aqueous reaction HOOCCOOH + Zr(OH)3(OZr(OH)3) → Zr(OH)3(OC(O)(C(O)(OH))) + Zr(OH)4, un-ionized molecules at 1 M in pure water, without explicit solvation by ωB97M-V/SMD//B3LYP-D4 (remark: checked against only a few measurements) -> G(products) − G(reactants) at 25 °C -3.6 kJ/mol, E_el(products) − E_el(reactants) 9.2 kJ/mol
tetragonal rutile O2Sn, Ir-on-Sn substitution (Ir_{Sn}), charge +2, spin 1/2, about D2h symmetry, nucleus: Sn with 6 O at 2.05 to 2.12 Å, 3.22 Å from the atom with the most spin, mean of 2 alike by r²SCAN on HSE06 geometries -> N↑ − N↓ in the atom's Voronoi cell -0.002 electrons
the aqueous conversion of [Ni(NH2OH)(OH)(H2O)4]⁺ (octahedral, triplet, ligand bound by 1 amine N, protonated at O on N) to [Ni(NH2O)(H2O)4]⁺ (octahedral, triplet, ligand bound by 1 O on N and 1 amine N), balanced by liquid water; ligand, in any protonation state: hydroxylamine by PBE0-D3(BJ)/SMD//B3LYP-D4 with no outer waters (remark: not checked against measurements) -> change in standard Gibbs free energy at 25 °C 29.2 kJ/mol
non-crystalline In-Ga oxide of metal composition In:Ga = 1:2, Ga atom (bonded to 5 O at 1.84 to 2.20 Å), pristine structure from quench run 4 by r²SCAN (remark: such values missed their lab check; a learned potential made the glass) -> ⁷¹Ga quadrupole coupling C_Q (eQV_zz/h) 17.6 MHz, electric field gradient asymmetry parameter 0.84
one Cs atom on free-standing monolayer 1H-NbS2 with two S vacancies, one in each face and as close as they can be by rev-vdW-DF2 (remark: not checked against measurements) -> cross-layer diffusion barrier starting at the landing site 4.72 eV
trigonal LiNbO3, Au in an interstitial position (Au_{i}) by HSE (remark: a lower state may be missing; spin-orbit coupling matters here, and is left out; less sure for a partly filled d or f shell; the host's gap is unsure; the guest may have taken a host atom's site; this method missed its lab check) -> (+3/+1) level relative to the valence band maximum 2.39 eV, (+3/+1) level's depth below the conduction band minimum 2.74 eV
ordered Hf0.5Zr0.5O2 (Pc, #7), Al-on-Zr substitution next to H in an interstitial position (Al_{Zr}–H_{i}), total spin moment of 1 μB in the +1 charge state and 0 μB in the 0 charge state by HISS (remark: the same atoms are lower as another defect; such values missed their lab check) -> ħΩ (charge +1, +1/0 configuration coordinate) 32 meV, Franck–Condon energy E_FC in final charge state 0, from the ground-state geometry of initial charge state +1 1.57 eV, electron–phonon coupling strength (Huang–Rhys factor) in charge state 0, from the geometry of charge state +1 40, ħΩ (charge 0, +1/0 configuration coordinate) 35 meV, emission bandwidth at 0 K for electron capture by a center of charge +1 0.60 eV
gaseous Hf(vinyl)(NMe2)3⁺, doublet, cation of: tris(dimethylamido)(vinyl)hafnium by ωB97X-D3(BJ) -> hafnium–carbon distance (centre to ligand) 2.176 angstrom, length of the shortest bond between central Hf and ligand N 1.996 angstrom, longest centre–ligand distance r_max(Hf–N) 2.239 angstrom, smallest C–Hf–N valence angle 108 degrees, max. bond angle C-Hf-N 116 degrees, smallest nitrogen–hafnium–nitrogen angle 97 degrees
Hf(NH2)Br2* dissociation to Hf(NH)Br2* + H* on the HfN(100) surface exposing both Hf and N by rev-vdW-DF2 (remark: this method puts whole depositions too far uphill) -> reaction energy with each species adsorbed separately -0.36 eV
non-crystalline In-Ga oxide of metal composition In:Ga = 2:1, O atom (neighbours Ga at 2.03 Å (which has 5 O), In at 2.08 Å (4 O), In at 2.14 Å (6 O); 2.39 Å from the defect) at an O vacancy (charge +2; the missing O was bonded to 4 In; nearest metals In at 2.2 Å, In at 2.4 Å, In at 2.6 Å, In at 2.7 Å and In at 3.5 Å) by LAK on r²SCAN geometries (remark: such values missed their lab check; a learned potential made the glass) -> ¹⁷O quadrupolar coupling constant C_Q 3.57 MHz, electric field gradient asymmetry parameter 0.45
zinc-blende CdTe (F-43m, #216), K in an interstitial position (K_{i}) by r²SCAN+rVV10 with HSE06 band edges + a hydrogenic model with r²SCAN's band mass (remark: a lower state may be missing; spin-orbit coupling matters here, and is left out) -> (+1/0) level relative to the valence band maximum 1.56 eV, donor ionization energy (+1/0) 0.01 eV
MoSi2 (I4/mmm), Pd migration by the interstitial mechanism by r²SCAN -> palladium Bader net charge in the minimum-energy state -2.40 e, local magnetic moment on Pd in the most stable configuration 0 μ_B, relaxation volume Ω_rel of the lowest-energy state 25.5 Å³, nearest palladium-silicon separation in the lowest-energy state 2.17 angstrom, nearest palladium-molybdenum separation in the lowest-energy state 2.66 angstrom
single F adatom on bare rutile TiO2(110) by transition-state theory on rev-vdW-DF2 with r²SCAN+rVV10's prefactor (remark: the same calculation in r2SCAN+rVV10 missed its lab check on barriers; it may desorb before it hops; depends on the slab's thickness) -> rate constant k_hop(25 °C) per path, second easiest direction 1.2e-39 s⁻¹, rate constant k_hop(100 °C) per path, second easiest direction 3e-29 s⁻¹, rate constant k_hop(250 °C) per path, second easiest direction 2.1e-17 s⁻¹, rate constant k_hop(400 °C) per path, second easiest direction 7.5e-11 s⁻¹
reaction ZrCl4* + Al* → ZrCl3* + AlCl* on Al-terminated D023-ZrAl3(110) by RPBE//rev-vdW-DF2 (remark: the saddle is only one stage's, and another may be higher; the barrier may be too low, as DFT didn't follow the whole path; DFT didn't follow the whole path) -> activation barrier with respect to the separately adsorbed reactants 0.99 eV
reaction Al(dmap)I2* → Al(dmap)I* + I* on Al/Ni-terminated NiAl(110), dmap: 1-dimethylamino-2-propoxide by RPBE//rev-vdW-DF2 (remark: a bond is so stretched that an adsorbate may be little more than its pieces; the barrier may be too low, as DFT didn't follow the whole path; the reactant is unbound in this method, so this means little) -> energy barrier for the surface reaction from the adsorbed initial state 0.00 eV
H interstitial near the amorphous Al2O3/amorphous Si3N4 interface, 2.4 Å deep in the amorphous Si3N4 measured from interface #2, number of bonds: 1 to N for charge +1 e, 1 to Si for charge -1 e by r²SCAN (remark: one site in one model; shallow levels aren't counted; its depth differs with its charge) -> stable charge state q at E_F = E_V (amorphous Si3N4) 1 e, defect charge state with the Fermi level at the conduction band edge of amorphous Si3N4 -1 e
HfSiO4 glass, reaction Si-O + NH3 → Si-NH2 + H-O of one molecule with one Si-O bond, one representative bond, r = 1.59 Å, attacked atom Si (neighbors O ×4), leaving atom O (neighbors Si ×1, Hf ×1, bond angle 157°) by transition-state theory on r²SCAN+rVV10 (remark: not checked against measurements; a learned potential made the glass; other bonds change too; includes the molecule's move from another atom, where it may react more easily; the attacked bond doesn't fully break; a higher saddle may lie on the way; no tunnelling or back reaction) -> log10 of the attempt frequency in s⁻¹ at 25 °C, including the zero-point energy factor 14.9, log10 of the attempt frequency in s⁻¹ at 400 °C, including the zero-point energy factor 13.7, log10 of the attempt frequency in s⁻¹ at 900 °C, including the zero-point energy factor 13.3
the first transition state in the aqueous cleavage of the Si-N bond of Si(NH2)F2-N(SiH3)2 (a cluster model of silicon nitride) by HF2⁻ with NH4⁺, 3 further explicit waters, etchant at 1 mol/L, its parts already together, associative path; at this point: Si-F forms and H transfer by ωB97M-V/SMD//B3LYP-D4 -> Si-N WBO (bond to leaving group) 0.78, partial charge on the central Si from IAO population analysis 1.92 e, leaving-nitrogen IAO charge -1.34 e, WBI(Si–F, forming) 0.13
the aqueous cleavage of the Si-H bond of Si(SiH3)F2-H (a cluster model of silicon) by OH⁻ with N(CH3)4⁺, 3 further explicit waters, etchant at 1 mol/L, its parts already together, associative path by PBE0-D3(BJ)/SMD//B3LYP-D4 (remark: this method missed its lab check; in ωB97M-V/SMD it lies below a neighboring minimum, so is no barrier from that side) -> relative free energy of TS3 (2 H transfers, 25 °C, isolated reactants = 0) -7.4 kJ/mol
the reaction CHCCHCHCHC* → CHCCH* + CHCHC* on N/Ti-terminated TiN(100) by rev-vdW-DF2 (remark: this method missed its lab check) -> energy barrier for the surface reaction from the adsorbed initial state 1.58 eV
ordered GeSe0.25S0.75 (P-1, #2), F-on-Se substitution (F_{Se}), ordered compound, μ_i set to the pure elements by HSE (remark: not checked against measurements) -> midgap formation energy -1.57 eV, equilibrium charge state for a mid-gap Fermi level 1 e, defect formation energy of the +1 charge state for E_F at the valence band edge -2.38 eV, defect formation energy of the -1 charge state for E_F at the valence band edge -0.26 eV
bare (111)-oriented rhodium surface, C atom (bonded to H and 2 C, and to Rh of the surface; one of 6 alike) of intact adsorbed CoCp2, coverage = 1.01/nm2 by r²SCAN ΔSCF on r²SCAN+rVV10 geometries (remark: its lab check passed, but had no case like this; partly dissociated, with a bond stretched by over 18%; includes a rearrangement of the slab) -> C 1s binding energy (referenced to the Fermi level, calibrated to one measured line) 284.22 eV
wurtzite AlN (P63mc), S on N's site next to Zr on Al's site, charge 0, spin 1, about C3v symmetry, nucleus: N with 3 Al at 1.83 to 1.87 Å and 1 Zr at 2.12 Å, 2.12 Å from the atom with the most spin, mean of 3 alike by PBEsol on HSE06 geometries -> a_iso(¹⁴N) -1.10 MHz, ¹⁴N dipolar HFCC A_dip (A∥ = A_iso + 2A_dip) 1.17 MHz, ¹⁴N quadrupole coupling constant e²qQ/h -0.85 MHz, N↑ − N↓ in the atom's Voronoi cell 0.067 electrons
the reaction cyclo[CH(CH3)CH2CH2CH2CH2]* → cyclo[C(CH3)CH2CH2CH2CH2]* + H* on Si-terminated ZrSi2(021) (axes c < a < b) by r²SCAN+rVV10//rev-vdW-DF2 (remark: not checked against measurements) -> reaction energy with each species adsorbed separately -0.64 eV